| Crystal | Theory | Threshold voltage [V] | Channel charge [10¹²/cm²] |
|---|---|---|---|
| TiC on 2.9 nm HfO2 and 0.4 nm SiO2, oxygen plane with 3 N, contact plane with 4 Ga, second plane with 3 B | drift-diffusion with the PBEsol/HSE06 barrier | 0.406 | 4.57 |